{"formula": "the aqueous cleavage of the Si-O bond of Si(OH)3-OSi(OH)3 (a cluster model of SiO2) by HF with H3PO4", "case": "3 further explicit waters, etchant at 1 mol/L, its parts already together, associative path", "xc": "ωB97M-V/SMD//B3LYP-D4", "remark": "this method missed its lab check", "Gibbs energy barrier at 25 °C (largest rise from the reactants or any minimum reached first) [kJ/mol]": 59.7, "log10 of the Eyring rate per bond in s⁻¹ (25 °C, 1 mol/L of preassociated etchant)": 2.3}
{"formula": "the aqueous cleavage of the Si-N bond of Si(NH2)(OH)2-N(SiH3)2 (a cluster model of silicon nitride) by HF2⁻", "case": "3 further explicit waters, etchant at 1 mol/L, associative path", "xc": "PBE0-D3(BJ)/SMD//B3LYP-D4", "remark": "this method missed its lab check; probably overstates the barrier, as another protonated group would leave first; ωB97M-V's Si-N barriers are far below those from measured etch rates", "Gibbs energy barrier at 25 °C (largest rise from the reactants or any minimum reached first) [kJ/mol]": 55.4, "log10 of the Eyring rate per bond in s⁻¹ (25 °C, 1 mol/L of etchant)": 3.1}
{"formula": "the aqueous cleavage of the Si-O bond of C6H18O3Si3 (SMILES C[Si]1(C)O[Si](C)(C)[O:2][Si:1](C)(C)O1, between its mapped atoms) by acid hydrolysis with H3O⁺", "case": "3 further explicit waters, etchant at 1 mol/L, an alternative to the lowest path found, associative path", "xc": "PBE0-D3(BJ)/SMD//B3LYP-D4", "remark": "this method missed its lab check; probably too high, as the hydronium must stay beside the bond", "Gibbs energy barrier at 25 °C (largest rise from the reactants or any minimum reached first) [kJ/mol]": 96.4}
{"formula": "oxidation of the Si–Si bond in the silicon cluster model Si(SiH3)2F–SiH3 by aqueous peracetic acid", "case": "stepwise oxidation mechanism, 3 additional explicit waters, etchant concentration 1 mol/L", "xc": "ωB97M-V/SMD//B3LYP-D4", "remark": "this method missed its lab check", "Gibbs energy barrier at 25 °C (largest rise from the reactants or any minimum reached first) [kJ/mol]": 79.2, "log10 of the Eyring rate per bond in s⁻¹ (25 °C, 1 mol/L of etchant)": -1.1, "log10 of the second-order Eyring rate constant per bond in L mol⁻¹ s⁻¹ (25 °C, dilute limit)": -1.1}
{"formula": "aqueous cleavage of the Si-B bond of SiH2(OH)-BH3⁻ (a cluster model of boron-doped silicon) by HF2⁻", "case": "3 additional explicit water molecules, 1 M etchant, direct pathway without adduct formation", "xc": "DLPNO-CCSD(T)/CBS//B3LYP-D4 plus ωB97M-V/SMD solvation", "remark": "this method missed its lab check; continuum solvation is poor at so high a charge", "Gibbs energy barrier at 25 °C (largest rise from the reactants or any minimum reached first) [kJ/mol]": 122.1, "log10 of the Eyring rate per bond in s⁻¹ (25 °C, 1 mol/L of etchant)": -8.6}
{"formula": "Si–H bond-breaking reaction of silicon with HF in aqueous media (cluster model: Si(SiH3)F2–H)", "case": "1 M etchant, 3 more waters treated explicitly, associative channel", "xc": "ωB97M-V/SMD//B3LYP-D4", "remark": "this method missed its lab check", "Gibbs energy barrier at 25 °C (largest rise from the reactants or any minimum reached first) [kJ/mol]": 51.4, "log10 of the Eyring rate per bond in s⁻¹ (25 °C, 1 mol/L of etchant)": 3.8, "log10 of the second-order Eyring rate constant per bond in L mol⁻¹ s⁻¹ (25 °C, dilute limit)": 3.8}
{"formula": "aqueous ring-opening hydrolysis of Si(OH)2NH(SiH2NH)2 (a cluster representing silicon nitride) via H3PO4-assisted Si–N cleavage at Si(OH)2-NH", "case": "3 additional explicit waters, etchant concentration 1 mol/L, associative mechanism, alternative to the lowest-energy path located", "xc": "ωB97M-V/C-PCM//B3LYP-D4", "remark": "this method missed its lab check; ωB97M-V's Si-N barriers are far below those from measured etch rates", "Gibbs energy barrier at 25 °C (largest rise from the reactants or any minimum reached first) [kJ/mol]": 46.3}
{"formula": "reaction of HCl with VO(OH)2–OVO(OH)2 (model compound for V2O5) that cleaves the V–O linkage in aqueous solution", "case": "3 additional explicit water molecules, 1 M pre-associated etchant, alternative to the lowest pathway found, incoming group binds to the metal first", "xc": "r2SCAN-D4/SMD//B3LYP-D4", "remark": "this method missed its lab check; the metal has fewer neighbors than in many solids, so may react far more easily than its film; the metal may hold too few waters; ωB97M-V's barriers on metals are below measured ones; forms with a further bridge, which can be much lower, were left out", "Gibbs energy barrier at 25 °C (largest rise from the reactants or any minimum reached first) [kJ/mol]": 75.4}
{"formula": "Si–N bond cleavage by HF2⁻ at Si(NH2)2-NH in the Si(NH2)2NH(SiH2NH)2 ring (silicon nitride cluster model) in aqueous solution", "case": "1 M etchant, 3 more waters treated explicitly, associative channel", "xc": "r2SCAN-D4/SMD//B3LYP-D4", "remark": "this method missed its lab check; ωB97M-V's Si-N barriers are far below those from measured etch rates", "Gibbs energy barrier at 25 °C (largest rise from the reactants or any minimum reached first) [kJ/mol]": 35.5, "log10 of the Eyring rate per bond in s⁻¹ (25 °C, 1 mol/L of etchant)": 6.6}
{"formula": "the aqueous oxidation of the Si-Si bond of SiH2(OH)-SiH2BH3⁻ (a cluster model of boron-doped silicon) by H2O2", "case": "3 further explicit waters, etchant at 1 mol/L, multistep oxidation", "xc": "PBE0-D3(BJ)/SMD//B3LYP-D4", "remark": "this method missed its lab check", "Gibbs energy barrier at 25 °C (largest rise from the reactants or any minimum reached first) [kJ/mol]": 110.0, "log10 of the Eyring rate per bond in s⁻¹ (25 °C, 1 mol/L of etchant)": -6.5}
{"formula": "aqueous reaction Si(NHSiH3)2F-NHSiH3 + H3PO4 + H3O⁺ (Si–N cleavage, silicon nitride cluster model)", "case": "1 M pre-complexed etchant, +3 explicit H2O, associative route, alternative to the lowest route found", "xc": "LC-ωPBE-D3(BJ)/SMD//B3LYP-D4", "remark": "this method missed its lab check; ωB97M-V's Si-N barriers are far below those from measured etch rates", "Gibbs energy barrier at 25 °C (largest rise from the reactants or any minimum reached first) [kJ/mol]": 37.0}
{"formula": "Si-N cleavage reaction in silicon nitride wet etching by aqueous HF2⁻ (model cluster Si(NH2)3-NH2)", "case": "1 M etchant, 3 more waters treated explicitly, associative channel", "xc": "DLPNO-CCSD(T)/CBS//B3LYP-D4 plus ωB97M-V/SMD solvation", "remark": "this method missed its lab check; ωB97M-V's Si-N barriers are far below those from measured etch rates", "Gibbs energy barrier at 25 °C (largest rise from the reactants or any minimum reached first) [kJ/mol]": 38.1, "log10 of the Eyring rate per bond in s⁻¹ (25 °C, 1 mol/L of etchant)": 6.1}
{"formula": "aqueous etch step in which H2O breaks the Si-O bond of SiH(OSiH3)2-OSiH3 (a cluster representing HSQ)", "case": "+3 explicit H2O, pure H2O, associative", "xc": "ωB97M-V/C-PCM//B3LYP-D4", "remark": "this method missed its lab check", "Gibbs energy barrier at 25 °C (largest rise from the reactants or any minimum reached first) [kJ/mol]": 93.9, "log10 of the Eyring rate per bond in s⁻¹ (25 °C, in pure water)": -3.7}
{"formula": "H3O⁺-promoted acid hydrolysis of the Si–N bond at the Si(OH)2-NH unit of the silicon nitride model ring Si(OH)2NH(SiH2NH) in water", "case": "1 M etchant, 3 more waters treated explicitly, associative channel", "xc": "LC-ωPBE-D3(BJ)/SMD//B3LYP-D4", "remark": "this method missed its lab check; ωB97M-V's Si-N barriers are far below those from measured etch rates", "Gibbs energy barrier at 25 °C (largest rise from the reactants or any minimum reached first) [kJ/mol]": 8.9, "log10 of the Eyring rate per bond in s⁻¹ (25 °C, 1 mol/L of etchant)": 11.2}
{"formula": "In–N hydrolysis (cluster: InCl2(H2O)-NH2, model for: InN, reagent and solvent: water)", "case": "hydrolysis in pure H₂O, 3 explicit waters in addition to the reactants", "xc": "PBE0-D3(BJ)/SMD//B3LYP-D4", "remark": "this method missed its lab check; the metal has fewer neighbors than in many solids, so may react far more easily than its film; the metal may hold too few waters; ωB97M-V's barriers on metals are below measured ones", "Gibbs energy barrier at 25 °C (largest rise from the reactants or any minimum reached first) [kJ/mol]": 51.5, "log10 of the Eyring rate per bond in s⁻¹ (25 °C, in pure water)": 3.8}
{"formula": "reaction of aqueous HF plus H3O⁺ that breaks the Hf–N bond in a Hf(OH)3-NH2 cluster representing the oxidized surface of hafnium nitride", "case": "extra explicit H2O: 3, etchant: 1 mol/L, preassociated, pathway: metal binds incoming ligand first", "xc": "ωB97M-V/SMD//B3LYP-D4", "remark": "this method missed its lab check; the metal has fewer neighbors than in many solids, so may react far more easily than its film; the metal may hold too few waters; ωB97M-V's barriers on metals are below measured ones", "Gibbs energy barrier at 25 °C (largest rise from the reactants or any minimum reached first) [kJ/mol]": 57.2, "log10 of the Eyring rate per bond in s⁻¹ (25 °C, 1 mol/L of preassociated etchant)": 2.8}
{"formula": "the aqueous cleavage of the Si-N bond of Si(NHSiH3)3-NH2 (a cluster model of silicon nitride) by HF2⁻", "case": "3 further explicit waters, etchant at 1 mol/L, associative path", "xc": "DLPNO-CCSD(T)/CBS//B3LYP-D4 plus ωB97M-V/SMD solvation", "remark": "this method missed its lab check; ωB97M-V's Si-N barriers are far below those from measured etch rates", "Gibbs energy barrier at 25 °C (largest rise from the reactants or any minimum reached first) [kJ/mol]": 43.4, "log10 of the Eyring rate per bond in s⁻¹ (25 °C, 1 mol/L of etchant)": 5.2}
{"formula": "Si–Si bond-breaking reaction between HF2⁻ and SiH(GeH3)(SiH3)-SiH3, a cluster model for SiGe, in water", "case": "1 M etchant, 3 more waters treated explicitly, associative channel", "xc": "ωB97M-V/SMD//B3LYP-D4", "remark": "this method missed its lab check", "Gibbs energy barrier at 25 °C (largest rise from the reactants or any minimum reached first) [kJ/mol]": 121.2, "log10 of the Eyring rate per bond in s⁻¹ (25 °C, 1 mol/L of etchant)": -8.4, "log10 of the second-order Eyring rate constant per bond in L mol⁻¹ s⁻¹ (25 °C, dilute limit)": -8.4}
{"formula": "NH3-promoted aqueous hydrolysis of the B–O bond in the borosilicate glass model cluster B(OH)2–OSi(OH)3", "case": "1 M etchant, 3 more waters treated explicitly, associative channel", "xc": "ωB97M-V/C-PCM//B3LYP-D4", "remark": "this method missed its lab check", "Gibbs energy barrier at 25 °C (largest rise from the reactants or any minimum reached first) [kJ/mol]": 46.5, "log10 of the Eyring rate per bond in s⁻¹ (25 °C, 1 mol/L of etchant)": 4.6}
{"formula": "NH3-induced Si–F bond rupture in SiF3-F in aqueous media", "case": "3 additional explicit waters, etchant concentration 1 mol/L, associative mechanism, alternative to the lowest-energy path located", "xc": "ωB97M-V/SMD//B3LYP-D4", "remark": "this method missed its lab check; rough, as a constrained structure stands in for a saddle", "Gibbs energy barrier at 25 °C (largest rise from the reactants or any minimum reached first) [kJ/mol]": 75.8}
{"formula": "aqueous-phase reaction of HF with SiH2(SiH3)-SiH3 (Si cluster model) that breaks the Si-Si bond", "case": "3 additional explicit waters, etchant concentration 1 mol/L, associative mechanism, alternative to the lowest-energy path located", "xc": "DLPNO-CCSD(T)/CBS//B3LYP-D4 plus ωB97M-V/SMD solvation", "remark": "this method missed its lab check", "Gibbs energy barrier at 25 °C (largest rise from the reactants or any minimum reached first) [kJ/mol]": 119.7}
{"formula": "NH3-mediated Ge–Si bond hydrolysis in Ge(SiH3)(OH)2–SiH3 (SiGe cluster model) in water", "case": "1 M etchant, 3 more waters treated explicitly, associative channel", "xc": "ωB97M-V/C-PCM//B3LYP-D4", "remark": "this method missed its lab check; ωB97M-V's barriers for Ge and SiGe are far above those from measured etch rates", "Gibbs energy barrier at 25 °C (largest rise from the reactants or any minimum reached first) [kJ/mol]": 110.4, "log10 of the Eyring rate per bond in s⁻¹ (25 °C, 1 mol/L of etchant)": -6.6}
{"formula": "aqueous acid attack by H3O⁺ on cluster-modeled GeO2 (GeCl2(OH)-OGeH3) with hydrolytic Ge-O bond rupture", "case": "1 M etchant, 3 more waters treated explicitly, associative channel", "xc": "PBE0-D3(BJ)/SMD//B3LYP-D4", "remark": "this method missed its lab check", "Gibbs energy barrier at 25 °C (largest rise from the reactants or any minimum reached first) [kJ/mol]": 58.3, "log10 of the Eyring rate per bond in s⁻¹ (25 °C, 1 mol/L of etchant)": 2.6}
{"formula": "the aqueous cleavage of the Si-Si bond of SiH-Si across the dimer of a nine-atom cage cut from Si(100) and capped with H (a cluster model of silicon) by OH⁻", "case": "3 further explicit waters, etchant at 1 mol/L, an alternative to the lowest path found, direct path with no adduct", "xc": "r2SCAN-D4/SMD//B3LYP-D4", "remark": "this method missed its lab check", "Gibbs energy barrier at 25 °C (largest rise from the reactants or any minimum reached first) [kJ/mol]": 56.9}
{"formula": "the aqueous cleavage of the Si-H bond of Si(SiH3)3-H (a cluster model of silicon) by NH2O⁻", "case": "3 further explicit waters, etchant at 1 mol/L, associative path", "xc": "ωB97M-V/SMD//B3LYP-D4", "remark": "this method missed its lab check", "Gibbs energy barrier at 25 °C (largest rise from the reactants or any minimum reached first) [kJ/mol]": 76.2, "log10 of the Eyring rate per bond in s⁻¹ (25 °C, 1 mol/L of etchant)": -0.6, "log10 of the second-order Eyring rate constant per bond in L mol⁻¹ s⁻¹ (25 °C, dilute limit)": -0.6}
{"formula": "Si-O bond breaking by HF2⁻(aq) in SiO2 modeled as a Si(OH)3-OSi(OH)3 cluster", "case": "6 additional explicit waters, etchant concentration 1 mol/L, associative mechanism, alternative to the lowest-energy path located", "xc": "LC-ωPBE-D3(BJ)/SMD//B3LYP-D4", "remark": "this method missed its lab check", "Gibbs energy barrier at 25 °C (largest rise from the reactants or any minimum reached first) [kJ/mol]": 48.4}
{"formula": "aqueous cleavage of the Si-O bond of SiF2-O in the ring SiF2O(SiH2O) (a cluster model of strained SiO2) by F⁻", "case": "1 M etchant, 3 more waters treated explicitly, associative channel", "xc": "r2SCAN-D4/SMD//B3LYP-D4", "remark": "this method missed its lab check; rough, as its top isn't a saddle", "Gibbs energy barrier at 25 °C (largest rise from the reactants or any minimum reached first) [kJ/mol]": 36.4, "log10 of the Eyring rate per bond in s⁻¹ (25 °C, 1 mol/L of etchant)": 6.4}
{"formula": "Si-O bond breaking by H2PO4⁻(aq) in SiO2 modeled as a Si(OSiH3)2(OH)-OSiH3 cluster", "case": "1 M etchant, 3 more waters treated explicitly, associative channel", "xc": "LC-ωPBE-D3(BJ)/SMD//B3LYP-D4", "remark": "this method missed its lab check", "Gibbs energy barrier at 25 °C (largest rise from the reactants or any minimum reached first) [kJ/mol]": 54.7, "log10 of the Eyring rate per bond in s⁻¹ (25 °C, 1 mol/L of etchant)": 3.2}
{"formula": "the aqueous cleavage of the Ge-O bond of Ge(OH)3-OSiH3 (a cluster model of SiGe's oxide) by H2PO4⁻", "case": "3 further explicit waters, etchant at 1 mol/L, associative path", "xc": "ωB97M-V/SMD//B3LYP-D4", "remark": "this method missed its lab check", "Gibbs energy barrier at 25 °C (largest rise from the reactants or any minimum reached first) [kJ/mol]": 30.4, "log10 of the Eyring rate per bond in s⁻¹ (25 °C, 1 mol/L of etchant)": 7.5, "log10 of the second-order Eyring rate constant per bond in L mol⁻¹ s⁻¹ (25 °C, dilute limit)": 7.5}
{"formula": "the aqueous cleavage of the Si-N bond of SiH3-NHSiH3 (a cluster model of hydrogen-rich nitride or polysilazane) by water (helped by H3PO4)", "case": "3 further explicit waters, etchant at 1 mol/L, associative path", "xc": "ωB97M-V/SMD//B3LYP-D4", "remark": "this method missed its lab check; ωB97M-V's Si-N barriers are far below those from measured etch rates", "Gibbs energy barrier at 25 °C (largest rise from the reactants or any minimum reached first) [kJ/mol]": 50.3, "log10 of the Eyring rate per bond in s⁻¹ (25 °C, 1 mol/L of etchant)": 4.0, "log10 of the second-order Eyring rate constant per bond in L mol⁻¹ s⁻¹ (25 °C, dilute limit)": 4.0}
{"formula": "aqueous cleavage of the Si-H bond of Si(OSiH3)3-H (a cluster model of silicon's native oxide) by acid hydrolysis with H3O⁺", "case": "1 M etchant, 3 more waters treated explicitly, associative channel", "xc": "r2SCAN-D4/SMD//B3LYP-D4", "remark": "this method missed its lab check; probably too high, as the hydronium must stay beside the bond", "Gibbs energy barrier at 25 °C (largest rise from the reactants or any minimum reached first) [kJ/mol]": 119.1, "log10 of the Eyring rate per bond in s⁻¹ (25 °C, 1 mol/L of etchant)": -8.1}
{"formula": "aqueous cleavage of the Si-O bond of Si(CH3)2(OSi(CH3)3)-OSi(CH3)3 by acid hydrolysis with H3O⁺", "case": "3 additional explicit waters, etchant concentration 1 mol/L, associative mechanism, alternative to the lowest-energy path located", "xc": "LC-ωPBE-D3(BJ)/SMD//B3LYP-D4", "remark": "this method missed its lab check; probably too high, as the hydronium must stay beside the bond", "Gibbs energy barrier at 25 °C (largest rise from the reactants or any minimum reached first) [kJ/mol]": 93.5}